| Crystal | Space group | Case | Method | Result |
|---|---|---|---|---|
| AgMnP₂O₈ | #12 | - | r2SCAN+U | nearest-neighbour bond length d(P–O) 1.51 Å; nearest-neighbour bond length d(Mn–O) 1.85 Å; nearest-neighbour bond length d(Ag–O) 2.07 Å |
| CuMg(SeO4)2 | P21/c | - | HSE06 | calculated smallest direct band-gap energy Eg,dir 4.29 eV |
| InMg₂LaGe | #107 | - | r2SCAN | germanium electric field gradient (Vzz) 7.04 ×10²¹ V/m²; (Vxx − Vyy)/Vzz at the Ge site 0.00; magnitude of CQ(Ge) 33.4 MHz; highest Ge NQR frequency 5.56 MHz |
| Er4O3Br4 | Pmm2 | - | r2SCAN+rVV10 | volume 21.0 A^3/atom |
| C5H4CaN2O5 | P21/c | - | r2SCAN+rVV10 | calcium electric field gradient (Vzz) -3.13 ×10²¹ V/m²; (Vxx − Vyy)/Vzz at the Ca site 0.50; magnitude of CQ(Ca) 3.09 MHz; highest Ca NQR frequency 0.644 MHz |
| AlFeO₃ | #62 | - | HSE06 | calculated smallest direct band-gap energy Eg,dir 3.74 eV |
| Mo₅Nb₂Ti₅ | #12 | - | r2SCAN | σ_abs/V for a small spherical nanoparticle in water at λ = 400–700 nm 11 μm²/μm³; σ_abs/V for a small spherical nanoparticle in water at λ = 700–1350 nm 3.8 μm²/μm³ |
| K2LiLaBr6 | P21/c | - | r2SCAN+rVV10 | mean atoms-in-molecules (AIM) basin volume for K 21.9 Å3; mean atoms-in-molecules (AIM) basin volume for Li 4.0 Å3; mean atoms-in-molecules (AIM) basin volume for La 21.4 Å3; mean atoms-in-molecules (AIM) basin volume for Br 41.5 Å3 |
| BiAg₂O₃ | #34 | - | r2SCAN | incompressibility 109 GPa |
| Cs2LiEuBr6 | Fm-3m | - | r2SCAN+rVV10 | electron density-of-states effective mass 6.1 m_0; electron effective density of states (Nc) at 300 K 3.8e+20 cm⁻³; energy separation to the next conduction band of the same spin 0.00 eV; effective mass of a hole (m*h) 2.7 m_0; effective hole mass for density of states calculations 5.7 m_0; effective valence band density of states (300 K) 3.5e+20 cm⁻³ |
| NbHfCe₂N₅ | #36 | - | r2SCAN | hafnium electric field gradient (Vzz) 10.5 ×10²¹ V/m²; (Vxx − Vyy)/Vzz at the Hf site 0.58; magnitude of CQ(Hf) 853 MHz; highest Hf NQR frequency 176 MHz; niobium electric field gradient (Vzz) 5.77 ×10²¹ V/m²; (Vxx − Vyy)/Vzz at the Nb site 0.48 |
| C₁₄H₂₆NiO₆ | #2 | - | r2SCAN+rVV10 | K/μ 1.93; longitudinal elastic wave velocity (vl) 3.83 km/s; shear wave velocity 2.12 km/s; mean sound speed 2.36 km/s; characteristic Debye temperature Θ 350 K; minimum lattice thermal conductivity 1.1 W/mK |
| ZrRhIrAl | F-43m | - | r2SCAN | nearest-neighbour bond length d(Rh–Al) 2.74 Å; nearest-neighbour bond length d(Zr–Ir) 2.74 Å; nearest-neighbour bond length d(Zr–Rh) 2.74 Å |
| SnV₂Zr₂Si | #99 | Sn-119 Mossbauer data | r2SCAN | chemical isomer shift of tin relative to SnO₂ or CaSnO₃ 1.69 mm/s; Mössbauer quadrupole splitting of tin 0.04 mm/s; tin electric field gradient (Vzz) -0.42 ×10²¹ V/m²; (Vxx − Vyy)/Vzz at the Sn site 0.00 |
| WCoNi2 | I-4m2 | - | r2SCAN | total magnetic moment per atom 0.00 μ_B/atom |
| ZrLiKSe₃ | #11 | - | r2SCAN+rVV10 | per-atom electron population of the occupied K(3p) states 6.0; K 3p-band center vs. VBM (occupied states) -13.38 eV; per-atom electron population of the occupied Zr(4d) states 2.6; per-atom electron population of the occupied Se(4p) states 4.9; Se 4p-band center vs. VBM (occupied states) -1.89 eV |
| UPbNa₂Br₈ | #10 | - | r2SCAN+U | magnetization 0.056 T |
| Cr₄FeNiS₈ | #216 | - | r2SCAN | per-atom electron population of the occupied S(3p) states 4.7; S 3p-band center vs. EF (occupied states) -3.74 eV |
| ZrBeLi₆F₁₂ | #141 | - | r2SCAN + spin-orbit coupling | spin-orbit-induced spin splitting in the valence band 0.00 meV; linear-in-k valence-band spin-splitting parameter 0.00 eV Å; conduction-electron spin splitting 0.00 meV; linear spin-splitting coefficient of the conduction band 0.00 eV Å |
| C₇H₇N₃O₂S | #2 | - | r2SCAN+rVV10 | stiffness coefficient c24 0.3 GPa; stiffness coefficient c25 0.8 GPa; stiffness coefficient c26 8.6 GPa; stiffness coefficient c34 -0.1 GPa; stiffness coefficient c35 -2.4 GPa; stiffness coefficient c36 1.2 GPa |
| RhKP | #129 | - | r2SCAN+rVV10 | L* 58; CIE a* -3; b* coordinate in CIELAB colour space -14; C* 14 |
| PaBiO₄ | #141 | - | r2SCAN | calculated lowest direct energy gap with spin–orbit effects 2.41 eV |
| BaInGaF6 | P3m1 | - | HSE06 | calculated band gap 4.81 eV |
| C₁₇H₁₉IN₂O | #2 | - | r2SCAN+rVV10 | effective mass of electrons at an angle of 22° to [1−1−1] 1.4 m_0; effective mass of electrons at an angle of 16° to [11−1] 3.2 m_0; effective mass of electrons at an angle of 13° to [1−11] 16 m_0 |